orthorhombic TiNb₂Si₆ in C222, No. 21; r²SCAN; density 5.164 g cm⁻³; average nearest-neighbor distance 2.564 Å; unit cell dimension a 4.757 Å; b-axis lattice constant 8.270 Å; cell length c 6.574 Å; average distance between Si and its 10 nearest neighbours 2.684 Å
tetragonal Ba₂UMnS₂O₄ in I4/mmm, No. 139; PBEsol; density 6.229 g cm⁻³; average nearest-neighbor distance 2.313 Å; unit cell dimension a 6.062 Å; cell length c 10.10 Å; average distance between O and its 2 nearest neighbours 2.143 Å; average distance between S and its 2 nearest neighbours 2.524 Å
triclinic RbLiSnBr₅Cl in P1, No. 1; HSE06; density 3.379 g cm⁻³; average nearest-neighbor distance 2.649 Å; unit cell dimension a 6.864 Å; b-axis lattice constant 6.903 Å; cell length c 7.660 Å; average distance between Cl and its 2 nearest neighbours 2.508 Å
tetragonal BaAu₃Si in P4/nmm, No. 129; r²SCAN; density 11.02 g cm⁻³; average nearest-neighbor distance 2.668 Å; average distance between Si and its 5 nearest neighbours 2.515 Å